Simulation summary

[r2SCAN] LaAuGa6 [P4/mmm]: room-temperature resistivity = 20 micro-ohm cm
[PBEsol] Mg3Pd2CuGa3 [P-62m]: room-temperature resistivity = 15 micro-ohm cm